* BeSiO3 (Aem2, no. 39): PBE0 heat of formation -2.89 eV atom⁻¹
* Sr3CaSiI4 (C2/m, no. 12): r²SCAN+rVV10 heat of formation -1.46 eV atom⁻¹
* Na2ZnSi (Cmcm, no. 63): DFT-PBE heat of formation -0.05 eV atom⁻¹
* CaRh2Ge2 (I4/mmm, no. 139): DFT-r2SCAN heat of formation -0.87 eV atom⁻¹
* CoSc7I12 (R-3, no. 148): r²SCAN+U+rVV10 heat of formation -1.20 eV atom⁻¹
* CsBaSb (P4/nmm): DFT-r2SCAN heat of formation -0.98 eV atom⁻¹
* K2AgCuF6 (P4/mbm, no. 127): DFT-r2SCAN heat of formation -2.22 eV atom⁻¹
* Y4Co3Al5 (P-6m2, no. 187): DFT-r2SCAN heat of formation -0.36 eV atom⁻¹